Formula & Case & Functional & Remark & Result \\
\hline
interstitial H near the Al₂O₃/In-terminated InP(001) interface & 0.7 Å into the amorphous Al2O3 from interface 2, the lower cation-terminated (001) face of InP against Al2O3, bonded to 1 O at charge +1, bonded to 1 In at charge -1 & TASK & one site in one model; a metastable level in HSE06; the H stays a proton, with its electrons on the stack's own atoms; the same calculation in HSE06 missed its lab check & transition level above valence band of InP (0/-1) 0.50 eV \\
interstitial H near the HfO₂/In-terminated InP(001) interface & 1.3 Å into the InP from interface 2, the lower cation-terminated (001) face of InP against HfO2, bonded to 1 O at charge +1, bonded to 1 Hf + 1 In at charge -1 & r2SCAN & one site in one model; one charge is only metastable; its depth differs with its charge; the same calculation in HSE06 missed its lab check & transition level above valence band of InP (+1/0) 2.80 eV; transition level above valence band of InP (+1/-1) 1.67 eV \\